First-principles data

With r2SCAN+rVV10, we obtain for WF6 adsorbed on fluorinated monoclinic ZrO2(001), with 7.5 bridging F per nm² (coverage 0.93 per nm², intact) a min. d(F–Zr), adsorbate F to surface Zr of 2.24 Å, a min. d(W–O), adsorbate W to surface O of 1.88 Å and a largest change in d(W–F) from the free to the adsorbed molecule of 0.262 Å.